DFT results

The (112̄0) surface plane of GaNi₂ (space group #194) (spin-unpolarized) was studied in r²SCAN, where its work function equals 4.91 eV.

The (010) surface of NbTe3 (space group Cmcm) was studied in r2SCAN+rVV10, where its surface energy equals 0.25 J/m2.